Calculated properties

Fe2Si (P-62m), (10-10) surface, ending in Fe over Si, Fe and Fe2Si; r²SCAN; WF 4.7 eV
AgMg$_2$Sn(001) slab (P4/mmm, No. 123), outermost layer Sn, subsurface Mg; r²SCAN; WF 4.3 eV